[r2SCAN meta-GGA] tetragonal BaSr2Ca3 (space group P4/mmm, no. 123): shortest Sr–Ca bond length = 4.00 Å, shortest Ba–Ca bond length = 4.14 Å
[r2SCAN meta-GGA] trigonal Cs2LiGaF6 (space group P-3m1, no. 164): mean Bader atomic volume of cesium = 34.2 Å³, mean Bader atomic volume of lithium = 2.9 Å³, mean Bader atomic volume of gallium = 6.4 Å³, mean Bader atomic volume of fluorine = 15.3 Å³